DFT results

Stillinger-Weber (force field) predicts that CdHgSeTe (P3m1, No. 156) (under biaxial strain of -1% in the (0001) plane) has an energy relative to the unstrained cell of 1.673 meV/atom and a mean in-plane stress, positive in tension of -0.866 GPa. Measurements on ZnO (wurtzite, P63mc) find a transverse speed of sound of 2945 m/s and a Debye temperature of 416 K (extrapolated to 0 K). PBEsol+D3 gives B1 zinc monoxide a transverse speed of sound in a polycrystal of 3.527 km/s and an elastic Debye temperature of 555.1 K. PET-OMat-S (machine-learned potential) predicts that AlInRu2Sc4 (Pmmm, No. 47) has a shear modulus (Hill average) of 51.66 GPa and a Young's modulus (Hill average) of 131.7 GPa. DFT (LDA) predicts that ScGe2SbTe5 (P3m1) (remark: doubtful: it includes the strain energy of another functional's geometry) has a formation energy of -0.38 eV per atom.